DFT results

Within DFT-PBEsol, Ru3WSiGe in I4/mmm, No. 139 is found to have a formation energy of -0.33 eV per atom.

Within r2SCAN-L, Ta3W3SiGe2 in P-6 is found to have a formation energy of -0.16 eV per atom.

Within hybrid DFT (HSE06), CuTa2O6 in P-1 (remark: not the ground state) is found to have a formation energy of -2.41 eV per atom.

D011 Al3Ni was studied in BEEF-vdW (remark: doubtful: it includes the strain energy of another functional's geometry), where its formation energy equals -0.39 eV per atom. As measured, it has a formation enthalpy of -152 kJ/mol (ε, 298 K).

the Fe-Pt-Ni compound Fe4PtNi3 in R3m, No. 160 was studied in DFT (r2SCAN), where its formation energy equals 0.02 eV per atom.

the La-Ag-Sn compound LaAg2Sn2 in I4/mmm, No. 139 was studied in DFT-PBEsol, where its formation energy equals -0.48 eV per atom.

Within r2SCAN+D3(BJ), a sheet of Li2HfCl6 in R-3 (1 layer) is found to have a formation energy of -2.13 eV per atom.

Within PET-MAD-S 1.6 (machine-learned potential), the tantalum niobium tungsten carbide Ta2NbWC3 in R3m, No. 160 is found to have a formation energy of -0.54 eV per atom.

the potassium rubidium tin oxide KRbSn2O3 in R-3m, No. 166 was studied in hybrid DFT (HSE06), where its formation energy equals -1.44 eV per atom.

the Co-Zn-Ga compound Co4ZnGa3 in P4/mmm, No. 123 was studied in PET-OMat-S (machine-learned potential), where its formation energy equals -0.22 eV per atom.

Within PET-OMat-S (machine-learned potential), the Ba-Au-Sn compound BaAuSn in Imm2, No. 44 is found to have a formation energy of -0.73 eV per atom.

An isolated sheet of InSbSTe2 in Pm, No. 6 (1-layer slab) was studied in MS-PBEl (remark: doubtful: it includes the strain energy of another functional's geometry), where its formation energy equals -0.22 eV per atom.